Calculated properties

Compound	Symmetry	Method	Weighted surface energy γ̄ (Wulff shape) [J/m^2]	Surface area fraction of the dominant form on the equilibrium crystal shape [%]	Flatness of the crystal's equilibrium form	Crystal elongation from the Wulff construction	Sphericity of the Wulff shape	Energy of formation of a 5 nm nanocrystal [eV/atom]
CsNaTh5Sb6	R3m	r²SCAN+rVV10	0.26	74	6.23	1	0.53	-0.810